* pseudomorphic Au on single-layer MoS2, 2 atomic layers thick: r²SCAN+rVV10 Φ 4.96 eV, shortest distance between the first layer and substrate S atoms 2.41 Å, net atomic charge from Bader analysis, per first-layer atom 0.07 e, unsigned Hirshfeld spin moment per atom in the outermost layer 0.00 μ_B, d-band centre of the outermost atomic layer, referenced to the Fermi energy -3.52 eV
* initially unpassivated RuAl(110) with sulfur adsorbed to an areal density of 12.0 atoms/nm², 1.00 nm² surface cell: RPBE//r²SCAN+rVV10 (remark: a rebuilt layer, which a real surface needn't reach; r2SCAN+rVV10 missed its lab check on level shifts; r2SCAN+rVV10's magnetism here may be an artefact) Φ 5.88 eV, work function change relative to the unmodified surface 1.29 eV